compound & case & theory & remark & result \\
\hline
gas-phase reaction Zr(NEt2)(OMe)3 → Zr(OMe)3 + NEt2 & - & a collision-limit estimate on r2SCAN-D4//PBE0-D3(BJ) & not checked against measurements & log10 k$_∞$ (s⁻¹), upper bound, 200 °C -16.0; log10 k$_∞$ (s⁻¹), upper bound, 300 °C -9.7; log10 k$_∞$ (s⁻¹), upper bound, 400 °C -5.2 \\
gas-phase reaction HfCl3(OiPr) → HfCl3 + OiPr & - & a collision-limit estimate on PBE0-D3(BJ) & not checked against measurements & log10 k$_∞$ (s⁻¹), upper bound, 200 °C -37.2; log10 k$_∞$ (s⁻¹), upper bound, 300 °C -27.4; log10 k$_∞$ (s⁻¹), upper bound, 400 °C -20.6 \\
gas-phase reaction Rh(Me-amd)(CO)2 → Rh(Me-amd)(CO) + CO & Me-amd: N,N'-dimethylacetamidinato & a collision-limit estimate on ωB97M(2)//PBE0-D3(BJ) & not checked against measurements & log10 k$_∞$ (s⁻¹), upper bound, 200 °C -6.3; log10 k$_∞$ (s⁻¹), upper bound, 300 °C -2.1; log10 k$_∞$ (s⁻¹), upper bound, 400 °C 0.9 \\
gas-phase reaction WOF4(AsH3) → WOF4 + AsH3 & - & a collision-limit estimate on ωB97M-V//PBE0-D3(BJ) & not checked against measurements; at the collision or kT/h limit & log10 k$_∞$ (s⁻¹), upper bound, 400 °C 13.1 \\